Computed values

Task: estimate the DFT-r2SCAN result for V_O near the SiO₂/Si(001) interface, model 3 (0.1 Å into the amorphous SiO2 from interface 1, total charge 0, reaction: Si-Si + H2O → Si-OH + H-Si) (remark: one path at one site in one model; not checked against measurements).
Answer: energy of the initial state with respect to the neutral site plus free H₂O 0.13 eV, transition-state energy relative to the isolated neutral site and gas-phase H₂O 1.87 eV and FS energy referenced to the separated reactants, neutral site and gas-phase H₂O -0.54 eV